First-principles data

monoclinic HfO2 [P21/c], Mg on Hf's site next to interstitial Li, in its lowest form at each charge
functional: hybrid DFT (HSE06)
remark: not checked against measurements
lowest principal value of the elastic dipole tensor for q = -1, EF = E_VBM (positive = expansive): -3.2 eV
intermediate principal value of the elastic dipole tensor (positive = expansive) for charge state -1, Fermi level at the VBM: -0.1 eV
P1 in the -1 charge state for EF = Ev (elastic dipole principal values ordered P1 ≥ P2 ≥ P3, positive for dilatation of the crystal): 6.7 eV

α-quartz SiO₂(0001) with 9.7 geminal silanols per nm², then OH replaced by Cl at 0.7 per nm², recoil ejection of SiCl(OH) from the surface, kick along the outward normal to the group SiCl(OH) as a whole, which has 2 Si-O bonds to the surface and whose Si lies 1.60 Å below the highest atom, 1.44 nm² cell at 0 K, one trajectory after a recoil of 21.83 eV
functional: r2SCAN molecular dynamics
ejection angle from the surface normal as the SiO(OH) clears the surface: 29 °
lateral center-of-mass kinetic energy of SiO(OH) upon detachment from the surface: 0.08 eV
internal kinetic energy of SiO(OH) at the moment of escape: 0.65 eV
slab kinetic energy as SiO(OH) clears the surface: 4.54 eV
max. displacement in the slab as the SiO(OH) group gets clear: 2.00 Å